WC run on CsRbAu2Br2F4 [Cm] (remark: doubtful: it relaxed to a cell whose proportions differ from the given one's by over 8%) finished: formation energy per atom = -1.56 eV per atom
PET-OMat-S (machine-learned potential) run on NbPtGa [F-43m] finished: formation energy per atom = -0.59 eV per atom
PET-OMAD-S (machine-learned potential) run on Mg6ZnAl [Amm2] finished: formation energy per atom = 0.02 eV per atom
HSE06 run on NaBeAs [P63/mmc] (remark: doubtful: it includes the strain energy of another functional's geometry) finished: formation energy per atom = -0.50 eV per atom